Q: What does RPBE give for the (110) surface of Al (P4132)?
A: The RPBE ΔE_ads(*O) is -1.44 eV.

Q: What does RPBE give for the (0001) surface plane of hexagonal Fe2Ga (P6_222) (slab: large)?
A: The RPBE ΔE_ads(*O) is -0.05 eV.

Task: estimate the RPBE result for rhombohedral Ac2Pd6Si (R-3m) (remark: relaxed again into space group Fm-3m).
Answer: RPBE ΔE_ads(*O) 0.31 eV, adsorption energy of CO calculated with the RPBE functional -0.83 eV and O adsorption energy minus CO adsorption energy (RPBE) 1.13 eV

Task: estimate the RPBE result for the (001) surface plane of monoclinic TaPd10Cu4 (C2/m) (slab: large).
Answer: RPBE ΔE_ads(*O) 1.69 eV, adsorption energy of OH calculated with the RPBE functional 1.00 eV and O adsorption energy minus OH adsorption energy (RPBE) 0.69 eV

Task: estimate the RPBE result for the (111) surface of BiCu6O8 (Fm-3m) (slab: large).
Answer: RPBE ΔE_ads(*O) 2.64 eV, adsorption energy of OOH calculated with the RPBE functional 3.82 eV and O adsorption energy minus OOH adsorption energy (RPBE) -1.18 eV

Q: What does RPBE give for the (010) surface of CuPt3Sn4Te4 (P1) (slab: large)?
A: The RPBE ΔE_ads(*O) is 0.68 eV, the adsorption energy of CO calculated with the RPBE functional is -0.52 eV and the O adsorption energy minus CO adsorption energy (RPBE) is 1.20 eV.

Q: What does RPBE give for the (110) surface plane of D03 TaW3?
A: The RPBE ΔE_ads(*O) is -1.70 eV, the RPBE ΔE_ads(*C) is 0.85 eV and the RPBE adsorption energy difference E_ads(C) − E_ads(O) is 2.55 eV.

Q: What does RPBE give for the (010) surface plane of orthorhombic Au2Cd (Cmcm)?
A: The RPBE ΔE_ads(*O) is 1.98 eV, the adsorption energy of OOH calculated with the RPBE functional is 4.12 eV and the O adsorption energy minus OOH adsorption energy (RPBE) is -2.14 eV.

Q: What does RPBE give for NbNi3 (P63/mmc)?
A: The RPBE ΔE_ads(*O) is -0.70 eV.

Q: What does RPBE give for the (0001) surface plane of hexagonal TmNb3MoS8 (P6_3/mmc)?
A: The RPBE ΔE_ads(*O) is 0.13 eV, the adsorption energy of CO calculated with the RPBE functional is -0.74 eV and the O adsorption energy minus CO adsorption energy (RPBE) is 0.87 eV.

Task: estimate the RPBE result for the (001) surface plane of monoclinic Pd3Cu21Ag2Au10 (C2/m) (slab: large) (remark: relaxed again to a volume 9% larger than its try's).
Answer: RPBE ΔE_ads(*O) 2.76 eV, adsorption energy of OOH calculated with the RPBE functional 4.38 eV and O adsorption energy minus OOH adsorption energy (RPBE) -1.61 eV

Task: estimate the RPBE result for the (001) surface of MgNi26Pd2In8Ga3N8 (Pm).
Answer: RPBE ΔE_ads(*O) 0.31 eV, adsorption energy of CO calculated with the RPBE functional -1.17 eV and O adsorption energy minus CO adsorption energy (RPBE) 1.48 eV

Task: estimate the RPBE result for the (101) surface of CsPd4Se2Cl4 (I-4m2) (remark: relaxed again to a volume 9% larger than its try's).
Answer: RPBE ΔE_ads(*O) 1.65 eV, adsorption energy of OOH calculated with the RPBE functional 3.50 eV and O adsorption energy minus OOH adsorption energy (RPBE) -1.85 eV

Task: estimate the RPBE result for the (010) surface plane of orthorhombic Pd2Cu3Hg2 (Cmcm).
Answer: RPBE ΔE_ads(*O) 2.44 eV, adsorption energy of OOH calculated with the RPBE functional 4.10 eV and O adsorption energy minus OOH adsorption energy (RPBE) -1.66 eV

Q: What does RPBE give for the (0001) surface of NiPd2 (P-3m1) (slab: large)?
A: The RPBE ΔE_ads(*O) is 1.88 eV, the adsorption energy of OH calculated with the RPBE functional is 1.00 eV and the O adsorption energy minus OH adsorption energy (RPBE) is 0.88 eV.

Q: What does RPBE give for the (101) surface of CoGaAl (Pnma)?
A: The RPBE ΔE_ads(*O) is -0.61 eV.

Q: What does RPBE give for the (001) surface plane of monoclinic Nb3Ag (C2/m)?
A: The RPBE ΔE_ads(*O) is 1.96 eV.

Task: estimate the RPBE result for the (100) surface plane of tetragonal SrLaPt6P2 (P-4m2).
Answer: RPBE ΔE_ads(*O) 0.16 eV, adsorption energy of CO calculated with the RPBE functional -1.13 eV and O adsorption energy minus CO adsorption energy (RPBE) 1.29 eV

Q: What does RPBE give for the (001) surface of TiFe40Zn7 (Cm)?
A: The RPBE ΔE_ads(*O) is 0.46 eV, the RPBE ΔE_ads(*C) is 2.99 eV and the RPBE adsorption energy difference E_ads(C) − E_ads(O) is 2.54 eV.

Task: estimate the RPBE result for the (0001) surface plane of rhombohedral CoMn2Rh3O8 (R-3m).
Answer: RPBE ΔE_ads(*O) 1.23 eV, adsorption energy of CO calculated with the RPBE functional -0.93 eV and O adsorption energy minus CO adsorption energy (RPBE) 2.15 eV

Q: What does RPBE give for the (112) surface plane of tetragonal ScPd5Si (P4/mmm)?
A: The RPBE ΔE_ads(*O) is 0.10 eV, the adsorption energy of CO calculated with the RPBE functional is -1.50 eV and the O adsorption energy minus CO adsorption energy (RPBE) is 1.60 eV.

Q: What does RPBE give for the (001) surface plane of monoclinic MnCoNiGe (P2_1/m)?
A: The RPBE ΔE_ads(*O) is 0.11 eV, the RPBE ΔE_ads(*C) is 1.87 eV and the RPBE adsorption energy difference E_ads(C) − E_ads(O) is 1.76 eV.

Task: estimate the RPBE result for the (0001) surface plane of rhombohedral Mn2FeV3O8 (R3m).
Answer: RPBE ΔE_ads(*O) 0.46 eV, adsorption energy of CO calculated with the RPBE functional -2.02 eV and O adsorption energy minus CO adsorption energy (RPBE) 2.48 eV

Task: estimate the RPBE result for the (112) surface plane of tetragonal Co6GeSi (P4/mmm).
Answer: RPBE ΔE_ads(*O) 0.01 eV